Simulation summary

Formula & System & Theory & Remark & A$_{iso}$(²⁹Si) [MHz] & Axial spin-dipolar term b of the ²⁹Si A-tensor (A∥ = a$_{iso}$ + 2b) [MHz] \\
\hline
monoclinic HfO$_2$ & O vacancy defect complexed with Si incorporated on the Hf sublattice, charge +1, spin 1/2, on the O site with 3 Hf at a mean 2.08 Å, about C1 symmetry, nucleus: Si with 4 O at 1.67 to 1.72 Å, part of the defect, 3.33 Å from the atom with the most spin & r²SCAN on HSE06 geometries & this charge is never the stable one; the isotropic part lacks core polarization & 0.70 & -0.37 \\